Calculated properties

At the rev-vdW-DF2 level, the Cu(110) slab with a single In-for-Cu substitution at 1.2 Å depth (remark: this method missed its lab check on pure metals) shows a substitution energy (In taken from gaseous InH3 minus 3/2 H2, Cu returned to solid Cu) of -2.19 eV and a segregation energy (from the like site 3.7 Å deep, negative if this site is favored) of -0.48 eV.
At the RPBE on r2SCAN geometries level, substitutional aluminum on an zirconium site in a-Zr41Si11N48 (avg. over sites) (remark: not checked against measurements; a learned potential made the glass) shows a substitution energy (against bulk Al and bulk Zr) of 1.28 eV.
At the r2SCAN level, substitutional zirconium on an tantalum site in a-Ru50Ta50 (avg. over sites) (remark: not checked against measurements; a learned potential made the glass; only 2 sites gave a value) shows a substitution energy (against bulk Zr and bulk Ta) of -0.19 eV.
At the RPBE on rescaled rev-vdW-DF2 geometries level, a tetragonal WSi2(112) slab with one atom of its terminating Si plane replaced by Mo (remark: the same calculation in rev-vdW-DF2 missed its lab check on pure metals) shows a substitution energy (Mo taken from solid Mo, Si returned to solid Si) of 1.78 eV and a segregation energy (from the like site 4.4 Å deep, negative if this site is favored) of -0.22 eV.
According to RPBE on rescaled rev-vdW-DF2 geometries, the Ga_Si defect in the topmost plane of the Si-terminated (110) surface of Mo3Si (remark: the same calculation in rev-vdW-DF2 missed its lab check on pure metals) has a substitution energy (Ga taken from gaseous GaH3 minus 3/2 H2, Si returned to solid Si) of -0.75 eV and a segregation energy (from the like site 3.2 Å deep, negative if this site is favored) of -0.20 eV.
At the RPBE on rescaled rev-vdW-DF2 geometries level, Si substituting for one Ru atom at a depth of 4.2 Å in Al/Ru-terminated RuAl(110) (remark: the same calculation in rev-vdW-DF2 missed its lab check on pure metals) shows a substitution energy (Si taken from solid Si, Ru returned to solid Ru) of 0.75 eV.
At the rev-vdW-DF2 level, the Rh(100) slab with a single Ag-for-Rh substitution at 3.7 Å depth (remark: this method missed its lab check on pure metals) shows a substitution energy (Ag taken from solid Ag, Rh returned to solid Rh) of 1.08 eV.
According to RPBE on rescaled rev-vdW-DF2 geometries, one Cu atom filling a single Zr vacancy 4.6 Å beneath the Si-terminated (021) facet of ZrSi2 (axes c < a < b, Cu relaxes off the site) (remark: the same calculation in rev-vdW-DF2 missed its lab check on pure metals) has a substitution energy (Cu taken from solid Cu, Zr returned to solid Zr) of 3.73 eV.
At the rev-vdW-DF2 level, Ir substituting for one Sc atom at a depth of 0.2 Å in Al/Sc-terminated Al3Sc(111) (remark: this method missed its lab check on pure metals) shows a substitution energy (Ir taken from solid Ir, Sc returned to solid Sc) of 0.38 eV and a segregation energy (from the like site 4.9 Å deep, negative if this site is favored) of -1.01 eV.
According to BEEF-vdW on rescaled rev-vdW-DF2 geometries, P in place of one Si atom 4.2 Å below the Si-terminated MnP-type RhSi(011) surface (axes b < a < c) (remark: the same calculation in rev-vdW-DF2 missed its lab check on pure metals) has a substitution energy (P taken from gaseous PH3 minus 3/2 H2, Si returned to solid Si) of 0.02 eV.
At the r2SCAN+rVV10 on rescaled rev-vdW-DF2 geometries level, Sb in place of one Ru atom 3.0 Å below the Ru(10-10) surface (remark: the same calculation in rev-vdW-DF2 missed its lab check on pure metals) shows a substitution energy (Sb taken from gaseous SbH3 minus 3/2 H2, Ru returned to solid Ru) of -0.25 eV and a segregation energy (from the like site 4.6 Å deep, negative if this site is favored) of 0.19 eV.
At the r2SCAN level, substitutional yttrium on an ruthenium site in a-Ru50Ta50 (avg. over sites) (remark: not checked against measurements; a learned potential made the glass; only 2 sites gave a value) shows a substitution energy (against bulk Y and bulk Ru) of 2.13 eV.
At the r2SCAN level, substitutional platinum on an tungsten site in a-W2N (avg. over sites) (remark: not checked against measurements; a learned potential made the glass) shows a substitution energy (against bulk Pt and bulk W) of -0.55 eV.
At the RPBE on rescaled rev-vdW-DF2 geometries level, Cl in place of one Si atom 3.0 Å below the Si-terminated NiSi2(111) surface (remark: the same calculation in rev-vdW-DF2 missed its lab check on pure metals) shows a substitution energy (Cl taken from gaseous HCl minus ½ H2, Si returned to solid Si) of 3.34 eV and a segregation energy (from the like site 4.6 Å deep, negative if this site is favored) of -0.12 eV.
According to rev-vdW-DF2, the Ir(111) slab with a single Br-for-Ir substitution at 4.4 Å depth (remark: this method missed its lab check on pure metals) has a substitution energy (Br taken from gaseous HBr minus ½ H2, Ir returned to solid Ir) of 4.66 eV.
According to PBEsol on r2SCAN geometries, substitutional iridium on an tungsten site in a-Ni55W45 (avg. over sites) (remark: not checked against measurements; a learned potential made the glass; only 1 site gave a value) has a substitution energy (against bulk Ir and bulk W) of -0.26 eV.
According to BEEF-vdW on rescaled rev-vdW-DF2 geometries, a single Al-for-Co substitution 1.9 Å under the mixed Co–Si termination of CoSi2(110) (remark: the same calculation in rev-vdW-DF2 missed its lab check on pure metals; metastable, as the impurity lies lower away from the site) has a substitution energy (Al taken from solid Al, Co returned to ferromagnetic solid Co) of 2.18 eV and a segregation energy (from the like site 3.8 Å deep, negative if this site is favored) of -0.07 eV.
At the BEEF-vdW on rescaled rev-vdW-DF2 geometries level, Cu substituting for one Ir atom at a depth of 4.4 Å in Al/Ir-terminated IrAl(110) (remark: the same calculation in rev-vdW-DF2 missed its lab check on pure metals) shows a substitution energy (Cu taken from solid Cu, Ir returned to solid Ir) of 1.54 eV.
According to RPBE on rescaled rev-vdW-DF2 geometries, Sn in place of one Ti atom 1.0 Å below the Si-terminated C54-TiSi2(111) surface (axes a < b < c, Sn relaxes off the site) (remark: the same calculation in rev-vdW-DF2 missed its lab check on pure metals; the clean surface is partly reconstructed) has a substitution energy (Sn taken from solid α-Sn, Ti returned to solid Ti) of 1.93 eV and a segregation energy (from the like site 4.7 Å deep, negative if this site is favored) of -2.64 eV.
At the PBEsol on r2SCAN geometries level, substitutional copper on an tantalum site in a-Ta50Si20N30 (avg. over sites) (remark: not checked against measurements; a learned potential made the glass) shows a substitution energy (against bulk Cu and bulk Ta) of 1.79 eV.
According to BEEF-vdW on rescaled rev-vdW-DF2 geometries, C in place of one Nb atom in the top plane of the Nb(110) surface (C relaxes off the site) (remark: the same calculation in rev-vdW-DF2 missed its lab check on pure metals) has a substitution energy (C taken from gaseous CH4 minus 2 H2, Nb returned to solid Nb) of 1.53 eV and a segregation energy (from the like site 4.6 Å deep, negative if this site is favored) of -1.59 eV.
At the RPBE on rescaled rev-vdW-DF2 geometries level, one Ga atom filling a single Ta vacancy 4.0 Å beneath the Al-terminated (110) facet of Al3Ta (Ga moves off-site on relaxation) (remark: the same calculation in rev-vdW-DF2 missed its lab check on pure metals) shows a substitution energy (Ga taken from gaseous GaH3 minus 3/2 H2, Ta returned to solid Ta) of 0.77 eV.
At the RPBE on rescaled rev-vdW-DF2 geometries level, Pt substituting for one Si atom at a depth of 1.5 Å in Si-terminated IrSi(011) (lattice parameters b < a < c) (remark: the same calculation in rev-vdW-DF2 missed its lab check on pure metals) shows a substitution energy (Pt taken from solid Pt, Si returned to solid Si) of 2.42 eV.
At the r2SCAN+rVV10 on rescaled rev-vdW-DF2 geometries level, Ge-doped stepped Mo(321) (one dopant atom on the Mo site 0.7 Å below the surface) (remark: the same calculation in rev-vdW-DF2 missed its lab check on pure metals) shows a substitution energy (Ge taken from solid Ge, Mo returned to solid Mo) of -1.52 eV and a segregation energy (from the like site 4.0 Å deep, negative if this site is favored) of -1.60 eV.
At the BEEF-vdW on rescaled rev-vdW-DF2 geometries level, one Cl atom filling a single Nb vacancy 4.1 Å beneath the Si-terminated (10-12) facet of NbSi2 (Cl moves off-site on relaxation) (remark: the same calculation in rev-vdW-DF2 missed its lab check on pure metals) shows a substitution energy (Cl taken from gaseous HCl minus ½ H2, Nb returned to solid Nb) of 5.97 eV.
According to BEEF-vdW on rescaled rev-vdW-DF2 geometries, a single Ti-for-Al substitution 4.3 Å under the mixed Al–Rh termination of RhAl(110) (remark: the same calculation in rev-vdW-DF2 missed its lab check on pure metals) has a substitution energy (Ti taken from solid Ti, Al returned to solid Al) of 0.42 eV.
At the r2SCAN level, W on Ta's site in amorphous TaN (mean over sites) (remark: not checked against measurements; a learned potential made the glass) shows a substitution energy (against bulk W and bulk Ta) of 1.65 eV.
According to BEEF-vdW on rescaled rev-vdW-DF2 geometries, the W(100) slab with a single Ni-for-W substitution at 3.1 Å depth (remark: the same calculation in rev-vdW-DF2 missed its lab check on pure metals) has a substitution energy (Ni taken from ferromagnetic solid Ni, W returned to solid W) of 1.26 eV and a segregation energy (from the like site 4.6 Å deep, negative if this site is favored) of 0.09 eV.
According to r2SCAN+rVV10 on rescaled rev-vdW-DF2 geometries, the Pd(100) slab with a single Sn-for-Pd substitution at 1.9 Å depth (remark: the same calculation in rev-vdW-DF2 missed its lab check on pure metals) has a substitution energy (Sn taken from solid α-Sn, Pd returned to solid Pd) of -2.49 eV and a segregation energy (from the like site 3.9 Å deep, negative if this site is favored) of -0.11 eV.
At the r2SCAN+rVV10 on rescaled rev-vdW-DF2 geometries level, a single W-for-Co substitution 0.9 Å under the mixed Co–Si termination of CoSi(100) (remark: the same calculation in rev-vdW-DF2 missed its lab check on pure metals; the slab may have a lower magnetic state; the clean slab may be magnetic) shows a substitution energy (W taken from solid W, Co returned to ferromagnetic solid Co) of 1.47 eV.
At the rev-vdW-DF2 level, Mg in place of one Ti atom 4.5 Å below the Ti(0001) surface (remark: this method missed its lab check on pure metals; magnetic, but relaxed without spin) shows a substitution energy (Mg taken from solid Mg, Ti returned to solid Ti) of 0.43 eV.
According to rev-vdW-DF2, S in place of one Ni atom 4.4 Å below the Ni-terminated δ-Ni2Si(100) surface (axes b < a < c) (remark: this method missed its lab check on pure metals; the clean slab may be magnetic) has a substitution energy (S taken from gaseous H2S minus H2, Ni returned to ferromagnetic solid Ni) of 2.72 eV.